Q: What does r2SCAN give for ScIn2N3 (P63mc)?
A: The mass density is 5.78 g/cc, the energy relative to the most stable decomposition products is 102 meV atom⁻¹ and the atomisation energy per atom is 4.56 eV atom⁻¹.

Task: estimate the r2SCAN result for Mo2N (I41/amd).
Answer: mass density 9.53 g/cc, energy relative to the most stable decomposition products 44 meV atom⁻¹, atomisation energy per atom 5.67 eV atom⁻¹ and density of states at the Fermi level 0.68 per eV per atom
Experimentally, it has a density of 9.3 g/cm³ (β, tetragonal).

Q: What does r2SCAN+U give for the copper nickel oxide Cu2Ni2O5 (C2/m)?
A: The mass density is 6.16 g/cc and the energy relative to the most stable decomposition products is 42 meV atom⁻¹.

Q: What does r2SCAN+rVV10 give for Mg2Sc2Te5 (C2/m)?
A: The mass density is 5.05 g/cc, the energy relative to the most stable decomposition products is 44 meV atom⁻¹ and the atomisation energy per atom is 3.95 eV atom⁻¹.

Task: estimate the r2SCAN+rVV10 result for the neodymium palladium hydride NdPd3H4 (Imm2).
Answer: mass density 8.91 g/cc, energy relative to the most stable decomposition products -17 meV atom⁻¹ and density of states at the Fermi level 0.22 per eV per atom

Q: What does r2SCAN give for TaVWCrAgAl (P4/nmm)?
A: The mass density is 10.85 g/cc, the energy relative to the most stable decomposition products is 100 meV atom⁻¹, the atomisation energy per atom is 5.16 eV atom⁻¹ and the density of states at the Fermi level is 0.38 per eV per atom.

Task: estimate the r2SCAN result for Sr2HfZn intermetallic (P4/nmm).
Answer: mass density 4.83 g/cc, energy relative to the most stable decomposition products 17 meV atom⁻¹, atomisation energy per atom 2.97 eV atom⁻¹ and density of states at the Fermi level 0.57 per eV per atom

Q: What does r2SCAN+rVV10 give for PdAs2S4 (P-3m1)?
A: The mass density is 4.87 g/cc, the energy relative to the most stable decomposition products is 200 meV atom⁻¹, the atomisation energy per atom is 3.33 eV atom⁻¹ and the density of states at the Fermi level is 0.38 per eV per atom.

Task: estimate the r2SCAN+rVV10 result for C5H4O3N2S2 (P-1).
Answer: mass density 1.99 g/cc, energy relative to the most stable decomposition products 160 meV atom⁻¹ and atomisation energy per atom 4.92 eV atom⁻¹

Q: What does r2SCAN give for the silver indium sulfide AgInS2 (P21/m)?
A: The mass density is 5.24 g/cc, the energy relative to the most stable decomposition products is 42 meV atom⁻¹ and the atomisation energy per atom is 3.33 eV atom⁻¹.
Measurements on AgInS2 (chalcopyrite, I-42d) find a density of 5 g/cm³ (low-temperature form).

Task: estimate the r2SCAN result for Zr3O2 (R-3m).
Answer: mass density 7.03 g/cc, energy relative to the most stable decomposition products 240 meV atom⁻¹, atomisation energy per atom 6.66 eV atom⁻¹ and density of states at the Fermi level 0.42 per eV per atom

Task: estimate the r2SCAN result for LiMgGaAlPbBi (Pm).
Answer: mass density 6.21 g/cc, energy relative to the most stable decomposition products 43 meV atom⁻¹, atomisation energy per atom 2.70 eV atom⁻¹ and density of states at the Fermi level 0.22 per eV per atom

Task: estimate the r2SCAN result for HfAl3Si (P4/nmm).
Answer: mass density 5.64 g/cc, energy relative to the most stable decomposition products 129 meV atom⁻¹, atomisation energy per atom 4.58 eV atom⁻¹ and density of states at the Fermi level 0.28 per eV per atom

Task: estimate the r2SCAN result for the vanadium boride V5B6 (Cmmm).
Answer: mass density 5.59 g/cc, energy relative to the most stable decomposition products 4 meV atom⁻¹, atomisation energy per atom 6.39 eV atom⁻¹ and density of states at the Fermi level 0.34 per eV per atom

Q: What does r2SCAN+rVV10 give for Zn3O2Te (P1)?
A: The mass density is 5.72 g/cc, the energy relative to the most stable decomposition products is 55 meV atom⁻¹ and the atomisation energy per atom is 3.44 eV atom⁻¹.

Q: What does r2SCAN+rVV10 give for the ruthenium silicide RuSi (P63/mmc)?
A: The mass density is 6.45 g/cc, the energy relative to the most stable decomposition products is 665 meV atom⁻¹, the atomisation energy per atom is 5.76 eV atom⁻¹ and the density of states at the Fermi level is 0.27 per eV per atom.
Measurements on RuSi (cubic) find a density of 8.246 g/cm³.